Task: estimate the ωB97M-V//r2SCAN+rVV10 result for the reaction O-H* + Ru(EtCp)(dmpd) → O-Ru(EtCp)* + Hdmpd (Ru(EtCp)(dmpd) = (2,4-dimethylpentadienyl)(ethylcyclopentadienyl)ruthenium) at a full inhibitor layer of butylphosphonic acid (bound by BuPO3H2 + OH* → PC4H10O3* + H2O; 3.4 per nm²) on amorphous SiO2 film surface with an areal OH density of 4.1/nm² (supercell area of 1.45 nm²) (remark: not checked against measurements; from a constrained structure, not a true saddle; one patch of a glass that a learned potential made; the slab has a lower form).
Answer: transition-state energy (relative to the separated reactants) 2.59 eV, activation barrier (from the adsorbed state) 3.57 eV and shift of the transition-state energy by the inhibitor (inhibited less uninhibited surface, each at its best site) 3.04 eV

Task: estimate the optB88-vdW//r2SCAN+rVV10 result for the reaction WF6 → WF5* + F* (opening one of the surface's Si-N bonds) on non-crystalline Si3N4 with 4.3 surface NH2 and 4.3 surface NH per square nanometer (supercell area of 1.16 nm²) (remark: r2SCAN+rVV10 missed its lab check on barriers; a higher saddle may lie on the way; an unconfirmed saddle; its edge-sharing tetrahedra may be unusually reactive; one patch of a glass that a learned potential made; the slab has a lower form).
Answer: transition-state energy (relative to the separated reactants) -0.47 eV

Task: estimate the optB88-vdW//r2SCAN+rVV10 result for the reaction HfCp(OMe)3 → C8H13HfO3* + H* (by C-H scission; HfCp(OMe)3 = (cyclopentadienyl)trimethoxohafnium) at a full inhibitor layer of bis(dimethylamino)dimethylsilane (bound by SiMe2(NMe2)2 → SiC4H12N* + C2H6N*; 1.3 per nm²), less one molecule per cell, on bare W(110) slab (supercell area of 1.48 nm²) (remark: not checked against measurements).
Answer: transition-state energy (relative to the separated reactants) -2.15 eV, activation barrier (from the adsorbed state) 0.11 eV, shift of the transition-state energy by the inhibitor (inhibited less uninhibited surface, each at its best site) 0.29 eV and reaction energy (from the separated reactants to the adsorbed products) -3.20 eV

Task: estimate the optB88-vdW//r2SCAN+rVV10 result for the reaction HfCp(NMe2)3 → Hf(C5H5)(NMe2)2* + NMe2* (HfCp(NMe2)3 = (cyclopentadienyl)tris(dimethylamido)hafnium) at a full inhibitor layer of acetylacetone (enol) (bound by Hacac → C5H7O2* + ½ H2; 2.5 per nm²) on bare Ru(0001) slab (supercell area of 1.57 nm²) (remark: not checked against measurements; an unconfirmed saddle; the inhibitors move aside, over an unknown barrier).
Answer: transition-state energy (relative to the separated reactants) 1.62 eV, activation barrier (from the adsorbed state) 2.83 eV and shift of the transition-state energy by the inhibitor (inhibited less uninhibited surface, each at its best site) 3.33 eV

Q: What does ωB97M-V//r2SCAN+rVV10 give for the reaction Mo(CO)6 → Mo(CO)5* + CO at a full inhibitor layer of aniline (bound by aniline + OH* → C6H6N* + H2O; 4.5 per nm²) on amorphous Al2O3 film surface with an areal OH density of 7.2/nm² (supercell area of 1.11 nm²) (remark: not checked against measurements; from a constrained structure, not a true saddle; one patch of a glass that a learned potential made; the slab has a lower form)?
A: The transition-state energy (relative to the separated reactants) is 7.22 eV and the activation barrier (from the adsorbed state) is 7.62 eV.

Q: What does rev-vdW-DF2//r2SCAN+rVV10 give for the reaction O-H* + Hf(MeCp)2Me(OMe) → O-Hf(MeCp)2Me* + MeOH (Hf(MeCp)2Me(OMe) = methoxo(methyl)bis(methylcyclopentadienyl)hafnium) at a full inhibitor layer of trimethoxy(propyl)silane (bound by Si(nPr)(OMe)3 + H* → SiC5H13O2* + CH4O; 2.5 per nm²), less one molecule per cell, on amorphous HfO2 film surface with an areal OH density of 6.7/nm² (supercell area of 1.19 nm²) (remark: not checked against measurements; from a constrained structure, not a true saddle; one patch of a glass that a learned potential made; the products lie above the transition state)?
A: The transition-state energy (relative to the separated reactants) is 0.79 eV and the shift of the transition-state energy by the inhibitor (inhibited less uninhibited surface, each at its best site) is 1.28 eV.